Calculated properties

| Compound | Symmetry | Case | expt. | Theory | K0 [GPa] |
|---|---|---|---|---|---|
| BaSrTaSnO6 | P4/mmm | 2 + 2 superlattice | - | MACE-MPA-0 (machine-learned potential) | 96 |
| La2MnCoGe2 | P-4m2 | - | - | SevenNet-l3i5 (machine-learned potential) | 64 |
| tetragonal NiVPt | #123 | superlattice period 2 + 2 | - | MACE-MPA-0 (machine-learned potential) | 148 |
| monoclinic TaNbPSbS2 | #8 | superlattice period 1 + 1 | - | PET-OMAD-S (machine-learned potential) | 90 |
| orthorhombic HfZrV2Re2 | #44 | superlattice period 1 + 1 | - | PET-OMAD-S (machine-learned potential) | 182 |
| B2 muriate of potash | - | - | bulk modulus = 28.7 GPa (B2, powder, isothermal, high-pressure phase, extrapolated to zero pressure, derivative assumed 4, static compression) | r2SCAN+D3(BJ) | 25 |
| orthorhombic SiGe | #51 | superlattice period 4 + 4 | - | PBE | 75 |
| monoclinic Fe2CuPtNi4 | #10 | superlattice period 1 + 1 | - | EAM (force field) | 164 |
| rhombohedral Mo2S2TeSe | #160 | superlattice period 2 + 2 | - | PET-OMat-S+D3(BJ) (machine-learned potential) | 58 |
| tetragonal Li2Ag4SnGe | #129 | superlattice period 2 + 2 | - | PET-OMat-S (machine-learned potential) | 62 |
| orthorhombic Pt2GeSi | #31 | - | - | MACE-MPA-0 (machine-learned potential) | 171 |
| orthorhombic ZnHgS2 | #31 | - | - | PET-MAD-S 1.6 (machine-learned potential) | 63 |
| MnFeW2Si4 | Pmm2 | 1 + 1 superlattice | - | MACE-MPA-0 (machine-learned potential) | 151 |
| monoclinic Fe2MnCoB4 | #6 | superlattice period 1 + 1 | - | PET-OMat-S (machine-learned potential) | 250 |
| HfTiV2C2N2 | P4/mmm | 1 + 1 superlattice | - | GFN1-xTB (tight binding) | 230 |
| AgCuNiIn | P4/mmm | 1 + 1 superlattice | - | MACE-MPA-0 (machine-learned potential) | 106 |
| tetragonal Pb2Sn2Se2TeS | #123 | superlattice period 1 + 1 | - | PBEsol | 53 |
| orthorhombic MnFeCo2Pd2Ni2 | #47 | superlattice period 1 + 1 | - | SevenNet-l3i5 (machine-learned potential) | 163 |
| monoclinic Pd4SnPbGe2 | #6 | superlattice period 1 + 1 | - | PET-OMat-S (machine-learned potential) | 103 |
| Al3Ga3P2As2Sb2 | Pc | 2 + 2 superlattice | - | PET-OMAD-S (machine-learned potential) | 62 |
| trigonal SnGeS2Se2 | #156 | superlattice period 2 + 2 | - | PET-MAD-S 1.6+D3(BJ) (machine-learned potential) | 38 |
| rhombohedral Hg2Zn2TeSSe2 | #160 | superlattice period 1 + 1 | - | Stillinger-Weber (force field) | 67 |
| tetragonal BaSrMoWO6 | #99 | superlattice period 1 + 1 | - | PET-OMat-S (machine-learned potential) | 153 |
| tetragonal FePdPt2 | #123 | - | - | EAM (force field) | 260 |
| cubic barium dichloride | - | - | BaCl2 (Pnma): bulk modulus = 47.2 GPa | r2SCAN | 32 |
| monoclinic Mo2W2S4Se3Te | #6 | superlattice period 1 + 1 | - | PET-OMAD-S+D3(BJ) (machine-learned potential) | 76 |
| trigonal lithium aluminum disulfide (LiAlS2) | #156 | - | - | SevenNet-l3i5 (machine-learned potential) | 38 |
| orthorhombic OsAsP | #18 | superlattice period 2 + 2 | - | PBEsol | 205 |
| tetragonal SrPdPt | #115 | superlattice period 2 + 2 | - | PET-OMat-S (machine-learned potential) | 95 |
| orthorhombic ZrTaW | #74 | - | - | PET-OMAD-S (machine-learned potential) | 175 |
| trigonal Sc2AlGaN4 | #156 | superlattice period 1 + 1 | - | PET-OMAD-S (machine-learned potential) | 158 |
| hexagonal WMoSe4 | #187 | - | - | GFN1-xTB (tight binding) | 49 |